gas-phase reaction Y(SiMe3)3 → Y(SiMe3)2 + SiMe3 | PBE0-D3(BJ) (remark: not checked against measurements) | bond dissociation energy at 298 K (as an enthalpy): 210.8 kJ/mol | ΔS_rxn at 298 K and 1 bar: 183 J/(mol K)
a-SiO2 with an OH site density of 4.1 sites/nm², HfCl4 adsorbed on a full inhibitor layer of butylphosphonic acid (bound by BuPO3H2 + OH* → PC4H10O3* + H2O; 3.4 per nm²), 1.45 nm² cell | ωB97M-V//r²SCAN+rVV10 (remark: not checked against measurements; includes a rearrangement of the surface; one patch of a glass that a learned potential made; the slab has a lower form) | energy of molecular adsorption, with negative values meaning bound: -2.24 eV
the gas-phase ion-pair formation e⁻ + CrOCl4 → CrCl4⁺ + O⁻ + e⁻ | PBE0-D3(BJ)//ωB97X-D3(BJ) (remark: not checked against measurements) | thermochemical reaction threshold ΔE(0 K): 10.91 eV
non-crystalline Ga2O3, O atom (bonded to 3 Ga at 1.88 to 1.92 Å) (the lower in coupling of 2 such), defect-free, quenched sample 2 | HSE06 on r²SCAN geometries (remark: such values missed their lab check; a learned potential made the glass) | C_Q(¹⁷O): 5.37 MHz
fragmentation of surface-bound CH3NC into surface-bound CH3 and CN on the (001) face of beta-Mo2N terminated by molybdenum and nitrogen | optB88-vdW//rev-vdW-DF2 (remark: not checked against measurements) | energy of reaction with all species adsorbed separately: -0.26 eV
decomposition of surface-bound HCOOH to surface-bound HCOO and H on Mo(110) with 8.9 coadsorbed Cl atoms per nm², 1.12 nm² cell | r²SCAN+rVV10//rev-vdW-DF2 (remark: the same calculation in rev-vdW-DF2 missed its lab check on clean surfaces' barriers; the layer rearranges into a higher form than its reference, and a lower one may exist) | reaction barrier measured from the adsorbed reactant: 0.34 eV | ETS − E(separately adsorbed products): 0.93 eV
H interstitial in amorphous In-Ga-Zn-O (In:Ga:Zn = 1:2:1), charge +1, as a hydroxyl whose O is bonded to Ga at 2.03 Å, Ga at 2.05 Å, Zn at 2.22 Å, with the next O 1.98 Å from H | r²SCAN (remark: a learned potential made the glass; this method's wavenumbers just missed their lab check) | harmonic O–H stretch wavenumber: 3434 cm-1 | bond length d(O-H): 0.981 Å | Bader net charge on hydrogen: 0.60 e
gaseous Al(tBu)Cl2, name: (tert-butyl)dichloroaluminium | ωB97M-V//ωB97X-D3(BJ) | contribution of aluminum 3p atomic orbitals to the molecular orbital holding the excess electron in the relaxed anion: 42 % | contribution of aluminum 3s atomic orbitals to the molecular orbital holding the excess electron in the relaxed anion: 26 % | contribution of chlorine 3p atomic orbitals to the molecular orbital holding the excess electron in the relaxed anion: 12 % | contribution of carbon 2p atomic orbitals to the molecular orbital holding the excess electron in the relaxed anion: 8 % | weight of the relaxed anion's excess-electron orbital outside the span of the occupied free-atom shells: 9 % | r_rms (added-electron orbital, anion at its optimized geometry): 2.1 Å
SiH3Cl* on Si-terminated TiSi(210) (cell axes b < c < a) | r²SCAN+rVV10//rev-vdW-DF2 (remark: the same calculation in rev-vdW-DF2 missed its lab check) | adsorption energy (negative values indicate binding): -1.47 eV | energy of formation from SiH4(g), HCl(g) and H2(g): -2.26 eV
gas-phase dissociative ionization e⁻ + InMe(PH3) → In(PH3)⁺ + CH3 + 2 e⁻ | ωB97M-V//ωB97X-D3(BJ) (remark: not checked against measurements) | thermochemical reaction threshold ΔE(0 K): 7.49 eV
AlSb (aluminum antimonide) (F-43m), nitrogen atom occupying an antimony lattice site (N_Sb), neutral, 1e20 defects/cm³ | HSE06 (partly with r²SCAN force constants) + T-matrix and Boltzmann transport (remark: the same calculation in r2SCAN missed its lab check) | mean defect-induced phonon scattering rate at 0.5 THz: 0.056 ns⁻¹ | mean defect-induced phonon scattering rate at 1 THz: 1.1 ns⁻¹ | mean defect-induced phonon scattering rate at 1.5 THz: 9.4 ns⁻¹ | mean defect-induced phonon scattering rate at 2 THz: 42 ns⁻¹ | mean defect-induced phonon scattering rate at 3 THz: 130 ns⁻¹
initially bare amorphous HfO2, after replacing 7.5 O per nm² by 2 F each, 1.20 nm² cell | r²SCAN+rVV10 (remark: a rebuilt layer, which a real surface needn't reach; from a provisional projection; one patch of a glass that a learned potential made; the slab may be too thin) | mean ICOHP of the intact Hf–O back bonds before modification, for surface Hf bonded to 1 F of the added atoms: -4.48 eV | average Hf-O back-bond ICOHP after surface modification (unbroken bonds, surface Hf with 1 added F): -4.84 eV
the gas-phase dissociative ionization e⁻ + MoCpBr2 → MoBr2 + Cp⁺ + 2 e⁻ | r²SCAN-D4//ωB97X-D3(BJ) (remark: not checked against measurements) | thermochemical reaction threshold ΔE(0 K): 11.90 eV
electron-impact dissociative attachment of NSi2H6 gas forming SiH3NSiH2 and H⁻, parent molecule: disilylaminyl radical | r²SCAN-D4//ωB97X-D3(BJ) (remark: not checked against measurements) | thermochemical reaction threshold ΔE(0 K): 1.18 eV
HCN adsorbed on Si-terminated HfSi(210) (axes b < c < a) | optB88-vdW//rev-vdW-DF2 (remark: the same calculation in rev-vdW-DF2 missed its lab check on binding energies) | Gibbs free energy change on adsorption (harmonic) at 200 °C and 10 Pa: -0.43 eV | Gibbs free energy change on adsorption (harmonic) at 300 °C and 10 Pa: -0.17 eV | Gibbs free energy change on adsorption (harmonic) at 400 °C and 10 Pa: 0.08 eV
outward diffusion of F at the Ru(0001) surface, 1.7 F atoms/nm², from its most stable site 2.15 to 4.3 Å deep to that on the surface | rev-vdW-DF2 + harmonic transition-state theory (remark: not checked against measurements) | common logarithm of the first-order rate constant (s⁻¹) at 200 °C: -1.3 | common logarithm of the first-order rate constant (s⁻¹) at 300 °C: 1.2 | common logarithm of the first-order rate constant (s⁻¹) at 400 °C: 2.9
P21/c HfO2 with 3.12% of the cations replaced by Mg, charge-balanced by O vacancies at 1.56% site concentration, clamped to the polar phase's (001) plane at +3% biaxial strain, in its own lowest orientation, one quasi-random Hf31MgO63 cell | PBEsol (remark: not checked against measurements) | shortest cell edge in the pseudocubic setting: 5.077 Å | intermediate edge length of the pseudocubic cell: 5.166 Å | longest pseudocubic lattice parameter: 5.377 Å
aqueous conversion of [Ru(C3H6NO2)(H2O)4]²⁺ (octahedral, doublet, ligand bound by 1 amine N and 1 carboxyl O) to [Ru(C3H7NO2)(OH)(H2O)3]²⁺ (octahedral, doublet, ligand bound by 1 amine N and 1 carboxyl O, protonated at carboxyl O), balanced by liquid water; ligand, in any protonation state: β-alaninate | LC-ωPBE-D3(BJ)/SMD//B3LYP-D4 with no outer waters (remark: not checked against measurements) | standard Gibbs energy change (ΔG°, 25 °C): 10.0 kJ/mol
ZnO (wurtzite), Mg content 66.7% of cation sites, (0001) film at -2% biaxial strain, one quasi-random Mg32Zn16O48 cell, uniform polarization reversal through the layered hexagonal structure | r²SCAN (remark: not checked against measurements) | transition-state energy for polarization switching, relative to the initial polar state: 277.0 meV per formula unit | energy offset of the reversed-polarization state from the starting state, without dopant migration: -0.2 meV per formula unit
a-Al2O3 with an OH site density of 7.2 sites/nm², reaction O-[C2H5]* + MoCl5 → O-MoCl4* + [C2H5]Cl at a full inhibitor layer of iodoethane (bound by EtI + H* → C2H5* + HI; 4.5 per nm²), less one molecule per cell,, 1.11 nm² cell | r²SCAN+rVV10 (remark: one patch of a glass that a learned potential made; the slab has a lower form) | transition-state C–Cl distance (reacting atoms): 3.01 Å | transition-state Mo–O distance (reacting atoms): 1.83 Å | transition-state C–O distance (reacting atoms): 2.52 Å | transition-state Mo–Cl distance (reacting atoms): 2.35 Å
vacancy of Sb in free-standing monolayer antimonene (buckled honeycomb) | HSE06 (remark: such sites, shapes and spins missed their lab check) | M_tot (spin only, q = +1): 0.0 μB | M_tot (spin only, q = 0): 1 μB
YAl3N4 (Cm), ruthenium atom occupying an aluminum lattice site (Ru_Al), an ordered alloy, on the 2a site with 4 N neighbours at a mean 1.95 Å | r²SCAN with HSE06 band edges (remark: less sure for a partly filled d or f shell; the host's gap may be too narrow) | ε(2+/+) − Ev: 1.01 eV | Ec − ε(2+/+): 2.70 eV | ε(+/0) − Ev: 2.02 eV | Ec − ε(+/0): 1.69 eV | ε(0/−) − Ev: 2.69 eV | Ec − ε(0/−): 1.02 eV
amorphous WO3 with 4.1 OH per nm² (a model of tungsten's native oxide) versus methylated amorphous SiO2 (a model of SiOCH), with 2.8 Si-CH3 and 1.4 OH per nm², initial uptake of bis(ethylcyclopentadienyl)ruthenium after the inhibitor bis(dimethylamino)dimethylsilane (100 Pa; a layer with a one-molecule gap in each cell wherever it stays, which leaves SiOCH with none), precursor at 10 Pa | transition-state theory on HSE06-D3(BJ)//r²SCAN+rVV10 (no better than guessing on published processes) (remark: r2SCAN+rVV10 missed its lab check on sticking probabilities; first steps on ideal surfaces, not a film's selectivity; one patch of a glass that a learned potential made; the limits are for a further step that takes 1 s or no time; the slab may have a lower form; this approach missed its lab check on selectivity; uptake on SiOCH may be too high; uptake on oxidised W is rough) | lower bound on log₁₀(r_W,ox/r_SiOCH) for oxidized W at 150 °C: 2.5 | upper limit of log10 of the uptake rate on oxidized W over that on SiOCH at 150 °C: 5.8
indium zinc oxide (amorphous, 5 In per 1 Zn), In atom (bonded to 6 O; 3.99 Å from the defect) at an O vacancy holding one H (charge +1; as H on metal; the missing O was bonded to 4 In; nearest metals In at 2.2 Å, In at 2.3 Å, In at 2.5 Å, In at 2.7 Å and Zn at 2.9 Å) | r²SCAN (remark: such values missed their lab check, which had only other elements; a learned potential made the glass) | ¹¹⁵In quadrupole coupling C_Q (eQV_zz/h): -103 MHz | EFG asymmetry parameter η: 0.85
MoSi2 (molybdenum disilicide) (I4/mmm), manganese on the molybdenum sublattice at the (110) stacking fault, with a shift of 1/4[1-11] | r²SCAN | manganese Bader net charge at the nearest site to the fault plane: 0.12 e | nearest-neighbor distance of Mn on the site nearest the fault plane: 2.527 Å | manganese Bader net charge away from the fault (bulk-like site): 0.23 e | shortest bond length of Mn in the bulk-like region away from the fault: 2.553 Å | defect relaxation volume away from the fault, in the bulk-like region: -4.3 Å³
reaction Rh(acac)(CO)2(g) + 3 NH3(g) → Rh(s) + 3 HCN(g) + 4 CO(g) + 13/2 H2(g), acac: acetylacetonate | rev-vdW-DF2 (remark: this method missed its lab check, putting depositions too far uphill) | reaction energy (electronic): 10.91 eV | thermodynamic driving force as ΔG of reaction at 200 °C, each gas at 1 bar: 2.98 eV | thermodynamic driving force as ΔG of reaction at 300 °C, each gas at 1 bar: 1.68 eV | thermodynamic driving force as ΔG of reaction at 400 °C, each gas at 1 bar: 0.38 eV
Al(EtCp)(CH3)2 adsorbed on Al-terminated RuAl(100) | r²SCAN+rVV10//rev-vdW-DF2 (remark: the same calculation in rev-vdW-DF2 missed its lab check on binding energies) | Gibbs free energy change on adsorption (harmonic) at 200 °C and 10 Pa: -0.24 eV | Gibbs free energy change on adsorption (harmonic) at 300 °C and 10 Pa: 0.09 eV | Gibbs free energy change on adsorption (harmonic) at 400 °C and 10 Pa: 0.40 eV
a-In–Ga–Zn–O with cation ratio In:Ga:Zn = 3:1:2, O atom (bonded to 1 Ga and 3 Zn; 3.06 Å from the defect) at an O vacancy (charge 0; the missing O was bonded to 1 In, 1 Ga and 2 Zn; nearest metals Ga at 1.7 Å, In at 1.9 Å, Zn at 2.4 Å, Zn at 2.9 Å and Zn at 2.9 Å) | HSE06 on r²SCAN geometries (remark: such values missed their lab check; a learned potential made the glass; includes a lasting rearrangement of the glass) | C_Q(¹⁷O): 3.21 MHz
the gas-phase reaction SiMe3(OMe) + H2O → SiMe2(OH)(OMe) + CH4 | ωB97M(2)//PBE0-D3(BJ) (remark: not checked against measurements; the barrier from the reactants' complex may be much higher) | single-step enthalpy barrier at 298 K from separated reactants: 185.3 kJ/mol
Ti substituting for Si at the metastable form of the coincidence interface of C54 TiSi2(001) with N-terminated TiN(111), one antisite atom per 1.38 nm², matched at 7:19 surface cells, rotated by 4.2°, TiN strained by -3.1% and -3.6%, with a the shortest axis and c the longest | RPBE (remark: the same calculation in r2SCAN missed its lab check; an idealized interface, with no sites tried inside the TiN; the clean interface may be only metastable; the fracture surfaces are metastable; the host has moments that may be an artifact; the conductor would break within itself first) | per-antisite change in the ideal work of separation (Rice–Wang), TiN fracture surface, negative if embrittling: -1.74 eV
CuAu-ordered GaAlAs2, interstitial gold (Au_i), an ordered alloy, with the pure elements as reservoirs | r²SCAN with HSE06 band edges (remark: a lower state may be missing; not checked against measurements) | formation energy for EF in the middle of the band gap: 2.43 eV | favored charge state for the Fermi level at the gap center: 1 e
cubic scandia (Ia-3), boron atom occupying a scandium lattice site (B_Sc), on the 24d site with 6 O neighbours at a mean 2.12 Å | HSE06 | minimum stable charge state: -2 e